According to vdW-DF-cx, the tetragonal Ir2Hf2Ca(100) surface (I4/mmm, No. 139) (6.6 Å film) has a density of states within about 0.2 eV of the Fermi level of 0.834 states/eV per atom. According to AM05, BaLa3 (R-3m) has a density of states within about 0.2 eV of the Fermi level of 1.513 states/eV per atom and a mean Fermi velocity of 2.857 10⁵ m/s. At the GGA-PBEsol level, tetragonal Ir5Mo4Mg (P4/mmm, No. 123) shows a density of states within about 0.2 eV of the Fermi level of 0.542 states/eV per atom. According to r²SCAN, the trigonal Al6Cu3Ir(11-20) surface (P3m1, No. 156) (4.1 Å film) has a density of states within about 0.2 eV of the Fermi level of 0.463 states/eV per atom. According to GGA-PBEsol, trigonal Co3Ru (P-3m1, No. 164) has a density of states within about 0.2 eV of the Fermi level of 0.975 states/eV per atom, a spin polarisation near the Fermi level of -23.65 % and a largest spin moment on one atom of 1.658 μB. At the HSE level, the tetragonal Mo4W2Nb(110) surface (I4mm, No. 107) (11.1 Å film) (remark: doubtful) shows a density of states within about 0.2 eV of the Fermi level of 0.536 states/eV per atom. At the r2SCAN+rVV10 level, the (10-10) surface of Mg2Si (P-62m) (18.2 Å film) shows a density of states within about 0.2 eV of the Fermi level of 0.183 states/eV per atom. According to GGA-PBEsol, the orthorhombic Fe5Si(010) surface (Cmmm, No. 65) (5.9 Å film) has a density of states within about 0.2 eV of the Fermi level of 1.085 states/eV per atom, a spin polarisation near the Fermi level of -4.06 % and a largest spin moment on one atom of 2.320 μB. According to r2SCAN+rVV10, the inverse Heusler CoFe2Si(110) surface (F-43m, No. 216) (3.9 Å film) has a density of states within about 0.2 eV of the Fermi level of 0.615 states/eV per atom, a spin polarisation near the Fermi level of -39.20 % and a largest spin moment on one atom of 2.993 μB. According to GGA-PBEsol, the rhombohedral GaCu2PtSc4(10-10) surface (R-3m, No. 166) (6.6 Å film) has a density of states within about 0.2 eV of the Fermi level of 0.736 states/eV per atom. At the GGA-PBEsol level, the (010) surface of Mn5Fe (Cmmm) (10.6 Å film) (remark: doubtful) shows a density of states within about 0.2 eV of the Fermi level of 1.527 states/eV per atom, a spin polarisation near the Fermi level of 2.28 % and a largest spin moment on one atom of 1.883 μB. According to r²SCAN, a (001) thin film of Pt2Fe2V (about 8 Å thick ({110} on the underlying tetragonal axes), with Pd for the outermost Pt) (remark: doubtful) has a density of states within about 0.2 eV of the Fermi level of 0.650 states/eV per atom, a spin polarisation near the Fermi level of -35.21 % and a largest spin moment on one atom of 3.064 μB. According to r²SCAN, the (110) surface of ScHfIrCo (F-43m) (4.5 Å film) has a density of states within about 0.2 eV of the Fermi level of 0.847 states/eV per atom, a spin polarisation near the Fermi level of -32.46 % and a largest spin moment on one atom of 1.402 μB. At the r²SCAN level, the tetragonal AuNiTi2(110) surface (P4mm, No. 99) (6.7 Å film) shows a density of states within about 0.2 eV of the Fermi level of 0.735 states/eV per atom. According to GGA-PBEsol, Ca2LaZn2Ga2 (R-3m) has a density of states within about 0.2 eV of the Fermi level of 0.488 states/eV per atom, a shear modulus (Hill average) of 26.94 GPa, a Young's modulus (Hill average) of 62.65 GPa, an elastic constant C11 of 108.8 GPa, an elastic constant C12 of 17.53 GPa and an elastic constant C13 of 20.29 GPa. According to HSE06+D3(BJ), a sheet of TaMo2Se6 (Cm) (1 layer) has a density of states within about 0.2 eV of the Fermi level of 0.334 states/eV per atom.